Simulation summary

Calculations on the recoil ejection of SiF from the surface of Si(100)(2×1) with H–Si–Si–H dimers after replacement of H by F to a coverage of 1.7 × 10¹⁴ atoms/cm² (recoil group: whole SiF, direction: outward normal, Si-Si bonds to surface: 3, depth of group's Si below highest atom: 1.51 Å, cell: 1.18 nm², temperature: 0 K) with r2SCAN meta-GGA (remark: Bader's method divides the host's own bonds unreliably) yield a Bader partial charge on the recoil silicon atom before it is kicked of 0.77 e and an average Bader charge on the bonded Si neighbours prior to recoil of 0.20 e.